{"compound": "AgCd2AlS4", "space_group": "I-42m", "method": "r2SCAN+rVV10+SOC", "E_form [eV per atom]": -0.90}
{"compound": "Cs4BeSb2", "space_group": "R-3m", "method": "MACE-MPA-0 (machine-learned potential)", "E_form [eV per atom]": -0.34}
{"compound": "NbAu₂", "space_group": "Immm", "method": "HSE06 hybrid DFT", "E_form [eV per atom]": -0.10}
{"compound": "lanthanum tungsten nitride", "space_group": "P2₁/m", "method": "DFT-LDA", "E_form [eV per atom]": -1.30}
{"compound": "BaZnIn₃", "space_group": "I4mm", "method": "r2SCAN+SOC", "E_form [eV per atom]": -0.48}
{"compound": "ordered LiIn₀.₅Ga₀.₅S₂", "space_group": "I4̄", "method": "SCAN+rVV10", "E_form [eV per atom]": -1.19}
{"compound": "TaW₂MoP₄", "space_group": "P3m1", "method": "DFT-LDA", "E_form [eV per atom]": -0.70}
{"compound": "CsTaOI₃Br", "space_group": "P1", "method": "DFT (PBEsol)", "remark": "doubtful: it includes the strain energy of another functional's geometry", "E_form [eV per atom]": -1.54}
{"compound": "Pb2Si3", "space_group": "C2/m", "method": "r2SCAN meta-GGA", "E_form [eV per atom]": 0.30}
{"compound": "In₆N₃PAs₂", "space_group": "P31m", "method": "r2SCAN meta-GGA", "E_form [eV per atom]": 0.00}
{"compound": "SrCaZnS3", "space_group": "C2/c", "method": "rev-vdW-DF2", "remark": "doubtful: it includes the strain energy of another functional's geometry", "E_form [eV per atom]": -1.65}
{"compound": "In₂B₄As₃Bi₃", "space_group": "P3m1", "method": "DFT (PBEsol)", "E_form [eV per atom]": 0.46}